Computed values

Calculations on Si-site Li in 3C-silicon carbide [F-43m] (charge q = 0, 2S = 3, n_def = 1×10²⁰ cm⁻³) with HSE06 (partly with r²SCAN force constants) + T-matrix and Boltzmann transport (remark: the same calculation in r2SCAN missed its lab check; leaves out scattering by the defect's spin or reorientation; may not be converged in the phonon mesh; the change in the bonds probably reaches beyond the atoms calculated; from a small supercell, whose images affect the defect strongly) yield a lattice thermal conductivity at 200 K of 333 W/(m K), a lattice thermal conductivity at 400 K of 185 W/(m K) and a lattice thermal conductivity at 600 K of 133 W/(m K).